First-principles data

r2SCAN gives MoCrPAs$_{3}$ (Cm) a mean atomic volume of 15.4 Å³/atom.